Simulation summary

Pd2CuSb (P-6m2)
functional: optB88-vdW
density of states within about 0.2 eV of the Fermi level: 0.456 states/eV per atom
mean Fermi velocity: 6.690 10⁵ m/s

AuO₈SbTe₂ (P2), at the lattice parameters of AuSbW₂O₈
functional: GGA-PBEsol
mean distance to the nearest neighbour: 1.989 Å
mean distance from the Te site to its 6 nearest neighbours: 1.993 Å

PbSn (Pm-3m)
functional: DFT-LDA
formation energy: 0.04 eV per atom

ordered InSe₀.₂₅S₀.₇₅ (P-3m1), ordered P-3m1 structure with 17% unlike-atom pairs
functional: MACE-MPA-0+D3(BJ) (machine-learned potential)
formation energy: -0.58 eV per atom

t-O₂Zr, (001) in-plane biaxial strain of -0.5%
functional: GGA-PBEsol
strain normal to the (001) plane: 0.222 %

hexagonal NV₂
functional: GGA-PBEsol
density: 6.314 g/cm³
mean distance to the nearest neighbour: 1.970 Å
lattice constant a: 4.847 Å
lattice constant c: 4.493 Å
mean distance from the V site to its 3 nearest neighbours: 1.971 Å
experiment: density = 5.99 g/cm³, a = 4.91, c = 4.55 Å (β, hexagonal, beta phase, range VN0.37 to VN0.493)

layered hexagonal AlN (P6₃/mmc), initial space group P63/mmc
functional: AM05
remark: doubtful: it includes the strain energy of another functional's geometry
energy relative to the wurtzite structure: 88.85 meV/atom

CrO₃Tl₂ (Cmcm)
functional: r²SCAN
net magnetic moment: 0.33 μB per atom

1T-PtSe₂ (P-3m1)
functional: r²SCAN
density of states within about 0.2 eV of the Fermi level: 0.191 states/eV per atom
mean Fermi velocity: 4.689 10⁵ m/s

ordered Ba₀.₅Ca₀.₅TiO₃ (P4mm)
functional: GGA-PBEsol
remark: without LO-TO splitting
highest zone-center phonon frequency: 804 cm⁻¹

CsCl-type FeTi, (001) in-plane biaxial strain of +3.6%
functional: GGA-PBEsol
remark: without LO-TO splitting
highest zone-center phonon frequency: 221 cm⁻¹

Al₂Co₂Ti₃ (C2/m)
functional: GGA-PBE
remark: doubtful: it includes the strain energy of another functional's geometry
formation energy: -0.34 eV per atom

Ca4Mn5P5 (Amm2)
functional: GGA-PBE
lattice constant a: 7.753 Å
lattice constant b: 3.948 Å
lattice constant c: 33.49 Å

AsGa₂InSb₂ (Imm2)
functional: r²SCAN
computed smallest direct gap: 0.278 eV

AlMn (Pm-3m)
functional: MACE-MPA-0 (machine-learned potential)
remark: not the ground state
volume: 13.1 Å³ per atom

GeS, sheet, +1.2% biaxial strain in its plane
functional: GLLB-SC
mean electron effective mass: 0.48 electron masses